Computed values

Al1 Eu1 Ge1 (P-6m2) | MACE-MPA-0 (machine-learned potential) | volume 23.6 A^3/atom
CuBiSCl2 (Cmcm) | LDA (VWN) (remark: doubtful) | hole eff. mass (directional harmonic avg.) 1.053 m_e
Hg3 Pb5 S4 Se4 (R3m) | DFT-r2SCAN | theoretical bandgap 0.00 eV
Bi1 Na1 Te2 (P3m1) | PET-OMat-S (machine-learned potential) | heat of formation -0.40 eV/atom